Simulation summary

pristine CoSi2(111) slab with Si-Co-Si trilayer termination after S adsorption at 16.4 per nm², 1.10 nm² surface cell | r2SCAN+rVV10 (remark: a rebuilt layer, which a real surface needn't reach; from a provisional projection) | mean ICOHP for S-Si pairs where the added S binds to 2 Si: -6.40 eV | mean S-Si bond order (ICOBI) for added S bonded to 2 Si: 0.90